Calculations on CsN3 (R-3m) with SG4 yield an effective mass of electrons of 0.86 m_0.
With DFT-PBEsol, we obtain for AlBaGa3 (I4mm, tetragonal) an average volume per atom of 22.0 Å^3/atom.
With DFT-r2SCAN, we obtain for AsIrTe (Pmn2_1, orthorhombic) (-1% (100) biaxial strain) (remark: without LO-TO splitting) a maximum zone-center phonon frequency (no LO-TO splitting) of 275 cm^-1.
With MACE-MPA-0 (machine-learned potential), we obtain for PtSn8Zn3 (Pm-3m, cubic) a Voigt–Reuss–Hill shear modulus of 8.77 GPa, a VRH-averaged elastic modulus E of 25.01 GPa, an elastic stiffness constant C11 of 77.60 GPa, an elastic stiffness constant C12 of 46.32 GPa, an elastic stiffness constant C44 of 5.83 GPa and a Poisson's ratio (Voigt–Reuss–Hill average) of 0.426.
With DFT-PBEsol, we obtain for NNbTi (P31m, trigonal) an average volume per atom of 12.5 Å^3/atom.
With PET-MAD-S 1.6 (machine-learned potential), we obtain for ordered PbSe0.5Te0.5 (Pmm2, orthorhombic) (under uniaxial strain of +2.4% in the [010] direction) an average volume per atom of 33.7 Å^3/atom.
With MS0, we obtain for GaPtTa (P6_3/mmc, hexagonal) an E_f of -0.59 eV per atom.
With PET-OMat-S (machine-learned potential), we obtain for V3W5 (Im-3m) a longitudinal wave speed c_L in a polycrystal of 4.966 km/s, an aggregate shear-wave velocity V_S of 2.360 km/s and an elastic-constant Debye temperature T_D of 319.9 K.
Calculations on ZrPt2S4Se2 (Cm) with SCAN+rVV10 yield an average volume per atom of 21.5 Å^3/atom.
With DFT-r2SCAN, we obtain for Cu4Pt (I4/m, tetragonal) a volumetric mass density of 12.10 g/cm3, an average nearest-neighbor distance ⟨d_NN⟩ of 2.535 angstrom, an a of 5.764 angstrom, a cell length c of 3.711 angstrom and a mean distance between the platinum site and the 12 closest atoms of 2.603 angstrom.
Calculations on Al4As3BBi2 (R3m, rhombohedral) (in the Al4BAs3Sb2 lattice) with DFT-HSE06 yield a calculated band-gap energy of 0.00 eV.
Calculations on ordered KAl0.5Ga0.5S2 (C2, monoclinic) with r2SCAN+D3(BJ) yield an average high-frequency dielectric constant of 3.437 and a n_∞ (orientational average) of 1.854.